DFT results

Ta2Te2Se [C2/m] by r2SCAN+rVV10 -> states at Fermi level with spin-orbit coupling 0.37 per eV per atom
Sr3Cu2Fe2O5S2(001) [I4/mmm], terminated by half a plane of Cu over S by r²SCAN -> surface energy 0.9 J/m2
AgIn3P2Se2 [P-4m2], Ag vacancy, in the growth that favours it most by r2SCAN+rVV10 with HSE06 band edges -> formation energy with Fermi level at valence band top (charge +1) 1.37 eV, formation energy with Fermi level at valence band top (charge 0) 0.95 eV, formation energy with Fermi level at valence band top (charge -1) 1.01 eV
SiTe2 [I-42d], (110) surface, ending in SiTe2 over SiTe2, from the bulk band edges by HSE -> ionization potential 5.9 eV
monoclinic HfO2, defect pair of a F interstitial defect and a substitutional C impurity at the O site by HSE (remark: C_O–F_i(+3) can rearrange into a lower defect; C_O–F_i can rearrange into a lower defect) -> metastable transition level above valence band (+3/+2) 2.88 eV, metastable transition level below conduction band (+3/+2) 2.81 eV
rock-salt MgSe [Fm-3m], substitutional Al impurity at the Mg site by r2SCAN with HSE06 band edges -> zero phonon line (hole capture at charge 0) 2.47 eV, relaxation energy (hole capture at charge 0) 0.55 eV, mean phonon energy (hole capture at charge 0) 24 meV, lower bound on the Huang Rhys factor (hole capture at charge 0) 22.6, classical barrier to nonradiative capture (hole capture at charge 0) 1.68 eV, emission peak if radiative (hole capture at charge 0) 1.92 eV
SrCa(CO3)2 [Pmc21], substitutional La impurity at the Sr site by HSE -> transition level above valence band (+1/-1) 5.38 eV, transition level below conduction band (+1/-1) 1.41 eV
Tb2S3 [Pnma], P on S's site, site 4c at 0.12 0.25 0.94, in the growth that favours it most by r2SCAN with HSE06 band edges -> formation energy with Fermi level at valence band top (charge +1) 0.08 eV, formation energy with Fermi level at valence band top (charge 0) 1.39 eV, formation energy with Fermi level at valence band top (charge -1) 2.35 eV
ordered Cd0.75Zn0.25Te [I-42m], neutral Te vacancy, Te-rich limit by r2SCAN+rVV10 -> formation energy 2.7 eV
Ge0.938Mg0.062Se [Pnma], random substitutional alloy by r2SCAN+rVV10 -> mixing energy 26.6 meV/atom, interaction parameter 0.908 eV per shared site, density 5.23 g/cm³, volume above Vegard's law 0.6 %
Y6MoO12 [R-3], Mo-on-Y antisite, optimal growth conditions for forming the defect by r2SCAN with HSE06 band edges (remark: further charges may be stable) -> formation energy with Fermi level at valence band top (charge +3) -6.95 eV
chalcostibite-type CuSbSe2, Se-on-Sb antisite by r2SCAN+rVV10 with HSE06 band edges -> unpaired electrons (charge 0) 1, unpaired electrons (charge -1) 0.00
Sr2NiTeO6(110) [Fm-3m], terminated by 2 O over Sr2NiTeO2, from the bulk band edges by r2SCAN+U -> electron affinity 4.1 eV
Zn3SeS2 [Cc], interstitial S by HSE -> transition level above valence band (+1/0) 0.54 eV, transition level below conduction band (+1/0) 2.44 eV
ordered Hg0.5Cd0.5Te [P-4m2], neutral Cd vacancy, Cd-rich limit by r2SCAN+rVV10 -> unrelaxed formation energy 2.77 eV, change of net moment 0.0 μB
MgZnO2 [P3m1], interstitial Zn by r2SCAN with HSE06 band edges (remark: further charges may be stable) -> unpaired electrons (charge +2) 0.00, unpaired electrons (charge +1) 1
Ti4C3O [Cmmm], neutral Ti vacancy, Wyckoff site 4g, x = 0.26, y = 0, z = 0, titanium-rich environment by r²SCAN -> unrelaxed formation energy 5.64 eV, change of net moment 0.0 μB
calcite-type ZnCO3, Cu interstitial defect by r2SCAN with HSE06 band edges (remark: further charges may be stable) -> unpaired electrons (charge +2) 1, unpaired electrons (charge +1) 0.00, unpaired electrons (charge 0) 1, unpaired electrons (charge -1) 0.00
Rb2Pt(CN)4 [Imma], substitutional O impurity at the N site, site multiplicity 8, Wyckoff letter i, coordinates 0.22, 0.25, 0.97 by r2SCAN with HSE06 band edges -> transition level above valence band (+1/0) 2.46 eV, transition level below conduction band (+1/0) 1.02 eV
TiVO4(010) [C2/m], terminated by TiVO4 over TiVO4, from the bulk band edges by HSE -> ionization potential 6.9 eV
Zn2GeAs4(101) [Pnma], terminated by Zn2As over As by r²SCAN -> outer atoms move out from slab middle (As) 0.09 Å, outer atoms move out from slab middle (Zn) -0.93 Å
Nb3PoI7 [P3m1] by r2SCAN+rVV10 -> exfoliation energy 17.0 meV/Å², exfoliation energy 79 meV/atom, layer step in vacuum level 0.44 eV
LiSr4Si4N8F(100) [P4nc], terminated by SrSi over N by r²SCAN -> calculated gap at face 1.02 eV
2H-WS2 [P63/mmc], Re on W's site next to a vacancy of W by HSE (remark: the donor level of Re_W is probably too deep) -> binding energy (positive if they attract) (Fermi level at the valence band's top) 0.28 eV, binding energy (positive if they attract) (Fermi level at mid-gap) 1.15 eV, binding energy (positive if they attract) (between neutral defects) 1.34 eV
WO2Cl2 [Pmc21], Cl vacancy by DD-RSH-CAM (remark: further charges may be stable) -> transition level above valence band (+1/0) 3.26 eV, transition level below conduction band (+1/0) 1.38 eV
TiO2-II, H interstitial defect by r2SCAN with HSE06 band edges (remark: further charges may be stable) -> unpaired electrons (charge +1) 0.00, unpaired electrons (charge 0) 1
CrSbSe3 [Pnma], (101) surface, ending in Sb over half a plane of Se and Se by r2SCAN+rVV10 -> empty surface states below conduction bottom 0.46 eV, tensile surface stress averaged over directions 0.3 N/m
Pr5Tl3(101) [I4/mcm], terminated by Pr over Tl by r²SCAN -> tensile surface stress averaged over directions 0.1 N/m
Ruddlesden-Popper Ca2MnO4(110) [I41/acd], terminated by O over Ca4Mn2O6 by r2SCAN+U -> calculated gap at face 0.94 eV
PuRh2Si2(001) [I4/mmm], terminated by Si over 2 Rh by r²SCAN -> work function 4.7 eV
ZrMn4Al8 [I4/mmm] by r²SCAN -> magnetic moment 0.7 μB/atom
Pb2ZrTiO6 [R3m], substitutional La impurity at the Pb site, crystallographic site 3a located at 0, 0, 0.5 by HSE (remark: further charges may be stable) -> transition level above valence band (+1/0) 3.32 eV, transition level below conduction band (+1/0) 0.58 eV